Simulation summary

PBEsol predicts that the (10-10) surface of CaGe2 (space group P63mc) (6.9 Å film) has a specific surface energy of 0.91 J m⁻².